DFT results

In4GaP4Sb (Imm2, #44), at 3 gigapascals; r2SCAN+SOC; calculated direct gap E_g,dir 0.550 eV
zirconium selenide ZrSe2 (I-42d, #122); PBEsol (remark: without LO-TO splitting); highest phonon wavenumber at q = 0 (without LO–TO splitting) 269 1/cm
K4AuCl3 (Pm-3m); LDA; calculated energy gap 3.65 eV
wurtzite GaN; HSE06+BSE; 589 nm refractive index with excitonic contributions included 2.505; vs experiment: refractive index 2.33
K3SbS3 (R3m, #160); HISS; calculated direct gap E_g,dir 4.058 eV
titanium nitride Ti6N (P-31m, #162), +1% biaxial strain parallel to (0001); HSE06 (remark: without LO-TO splitting); highest phonon wavenumber at q = 0 (without LO–TO splitting) 551 1/cm
MgCdS2 (P4/mmm), on the lattice of MgCdSe2; r2SCAN; lowest optical phonon frequency at Γ (imaginary shown as negative) 31.99 1/cm
Ba2Ag5LaSe5S (Cm, #8); PBEsol; bulk modulus K 53 GPa